a-InGaO (In:Ga = 1:5), O atom (neighbours Ga at 1.85 Å (which has 4 O), Ga at 1.85 Å (4 O), In at 2.13 Å (4 O); 2.86 Å from the defect) at an O vacancy (charge +1; the missing O was bonded to 1 In and 2 Ga; nearest metals Ga at 1.8 Å, In at 2.0 Å, Ga at 2.5 Å, Ga at 3.4 Å and Ga at 3.5 Å) | r2SCAN (remark: not checked against measurements; a learned potential made the glass) | isotropic ¹⁷O hyperfine coupling -84.0 MHz | principal ¹⁷O hyperfine value (smallest in size) -73.0 MHz | principal ¹⁷O hyperfine value (middle in size) -74.0 MHz | principal ¹⁷O hyperfine value (largest in size) -106 MHz